[HSE06] monoclinic KLa2NbO6 in P2_1/c, no. 14: ε∞ = 3.85, frequency of the lowest Γ-point optical mode = 23 1/cm, maximum phonon frequency ω_max at Γ (with NAC) = 737 1/cm